Simulation summary

CaY (space group No. 156) was studied in r2SCAN meta-GGA, where its formation energy from the elements equals 0.06 eV per atom.
Within r2SCAN+U, K3PbMn2F9 (space group P-3m1) is found to have a basal-plane hole effective mass of 5.0 m_e and a hole effective mass along the c axis of 23 m_e.